{"formula": "rutile titanium dioxide", "sg": "#136", "case": "Fe(Ti)", "xc": "HSE06", "distance from the Fe atom to its nearest neighbour, O (charge -2) [Å]": 2.04, "displacement of the Fe atom from the lattice site (charge -2) [Å]": 0.00}
{"formula": "YAG garnet", "case": "Fe(Y)", "xc": "DD-RSH-CAM", "distance from the Fe atom to its nearest neighbour, O (charge 0) [Å]": 2.08, "displacement of the Fe atom from the lattice site (charge 0) [Å]": 0.47, "distance from the Fe atom to its nearest neighbour, O (charge -1) [Å]": 2.19, "displacement of the Fe atom from the lattice site (charge -1) [Å]": 0.23}
{"formula": "ferroelectric LiTaO3", "sg": "R3c", "case": "Fe on Ta's site", "xc": "DD-RSH-CAM", "distance from the Fe atom to its nearest neighbour, O (charge +1) [Å]": 1.93, "displacement of the Fe atom from the lattice site (charge +1) [Å]": 0.30, "distance from the Fe atom to its nearest neighbour, O (charge 0) [Å]": 1.93, "displacement of the Fe atom from the lattice site (charge 0) [Å]": 0.24, "distance from the Fe atom to its nearest neighbour, O (charge -2) [Å]": 1.96, "displacement of the Fe atom from the lattice site (charge -2) [Å]": 0.00}